Formula & Theory & Remark & Forward activation barrier from the adsorbed reactant [eV] \\
\hline
elementary step cyclo[C(C)CHCHC(CC)CHCH]* → cyclo[C(C)CCHC(CC)CHCH]* + H* on the Ru(0001) surface & rev-vdW-DF2 & this method missed its lab check & 0.99 \\